## calcium dioxide (I4/mmm, #139)
DFT-LDA results
mean electronic relative permittivity: 3.511
long-wavelength refractive index (mean over directions): 1.874
birefringence (extraordinary less ordinary index): 0.046
measured: refractive index = 1.895 (tetragonal, at 589 nm)

## MgZnO2 (R3m), at 8 GPa
DFT-LDA results
mean electronic relative permittivity: 3.777

## ordered CdCl₁.₅Br₀.₅ (P6̄m2, #187)
DFT (PBE) results
remark: doubtful
mean electronic relative permittivity: 3.641

## zinc-blende gallium monophosphide, under biaxial strain of +1.2% in the (001) plane
DFT (PBE) results
mean electronic relative permittivity: 10.80
long-wavelength refractive index (mean over directions): 3.287
measured: unstrained GaP (F-43m): electronic permittivity = 9.08; unstrained GaP (sphalerite, F-43m): refractive index = 3.37

## ordered GaP₀.₅As₀.₅ (Pmn2₁, #31), (001) in-plane biaxial strain of +2%, no out-of-plane cell relaxation
DFT (PBEsol) results
remark: doubtful
mean electronic relative permittivity: 12.77
long-wavelength refractive index (mean over directions): 3.574

## rock-salt MgS (Fm-3m), at 5 GPa
DFT (PBE) results
mean electronic relative permittivity: 5.378
long-wavelength refractive index (mean over directions): 2.319
birefringence (extraordinary less ordinary index): 0.000
measured: MgS (B1, Fm-3m) at ambient pressure: refractive index = 2.271 (at 589 nm); MgS (rock-salt, Fm-3m) at ambient pressure: electronic permittivity = 5.11

## layered lithium cobalt dioxide
DFT (PBE) results
remark: doubtful
mean electronic relative permittivity: 8.434
long-wavelength refractive index (mean over directions): 2.904

## calcium difluoride (Pmc2₁, #26)
PBE+D3(BJ) results
mean electronic relative permittivity: 2.273
long-wavelength refractive index (mean over directions): 1.508
measured: CaF2 (Fm-3m): electronic permittivity = 2.04; CaF2 (fluorite, Fm-3m): refractive index = 1.43 (at 1000 nm)

## ordered ZnTe₀.₇₅S₀.₂₅ (P4̄3m, #215), (001) in-plane biaxial strain of -2.4%, no out-of-plane cell relaxation
DFT (PBEsol) results
remark: doubtful
mean electronic relative permittivity: 8.458

## magnesium cadmium zinc selenide (Mg₃CdZn₂Se₆) (P3m1, #156)
DFT (PBE) results
remark: doubtful
mean electronic relative permittivity: 5.946
long-wavelength refractive index (mean over directions): 2.438

## ordered YSc₀.₅In₀.₅N₂ (R3̄m, #166)
r2SCAN meta-GGA results
mean electronic relative permittivity: 8.328

## potassium bromide (Pm3̄m, #221)
DFT (PBEsol) results
mean electronic relative permittivity: 2.987
long-wavelength refractive index (mean over directions): 1.728
birefringence (extraordinary less ordinary index): 0.000
measured: KBr (Fm-3m): electronic permittivity = 2.43, refractive index = 1.56 (at 632 nm)

## Al2O3 (R-3), +1% uniaxial strain along [0001]
r2SCAN meta-GGA results
mean electronic relative permittivity: 2.971
long-wavelength refractive index (mean over directions): 1.724
birefringence (extraordinary less ordinary index): -0.035
measured: unstrained Al2O3 (corundum, R-3c): refractive index = 1.76 (average value); unstrained Al2O3 (phase not stated): electronic permittivity = 3.13 (square of refractive index), size of the birefringence = 0.008

## β-gallium mononitride
DFT-LDA results
mean electronic relative permittivity: 6.139
long-wavelength refractive index (mean over directions): 2.478
birefringence (extraordinary less ordinary index): 0.000
measured: electronic permittivity = 5.35 (zinc blende, single crystal, 300 K), refractive index = 2.3 (zinc blende, infrared)

## Na₄MgTe₂Cl₂ (I4/mmm, #139)
r2SCAN meta-GGA results
mean electronic relative permittivity: 4.027

## ordered In₀.₅Al₀.₅N (I4̄2d, #122), (001) in-plane biaxial strain of +3.6%, no out-of-plane cell relaxation
DFT (PBEsol) results
remark: doubtful
mean electronic relative permittivity: 6.722
long-wavelength refractive index (mean over directions): 2.593